crystal  system  theory  result
gaseous HfCl4(NMe3)  name: tetrachloro(trimethylamine)hafnium  ωB97X-D3(BJ)  Hirshfeld atomic charge of Hf 0.59 e; minimum Hirshfeld charge on a single Cl atom -0.22 e; most positive stockholder (Hirshfeld) charge of any Cl atom -0.20 e; Hirshfeld charge on the trimethylamine ligand 0.21 e
gaseous HfCl3(StBu)⁺  doublet, cation of: (tert-butanethiolato)trichlorohafnium  ωB97X-D3(BJ)  Hirshfeld atomic charge of Hf 0.70 e; minimum Hirshfeld charge on a single Cl atom -0.10 e; most positive stockholder (Hirshfeld) charge of any Cl atom -0.08 e; Hirshfeld charge on the tert-butanethiolato ligand 0.57 e; Hirshfeld spin population ρ_spin(Hf) 0.04; lowest Hirshfeld spin population (N_α − N_β) on one Cl atom 0.00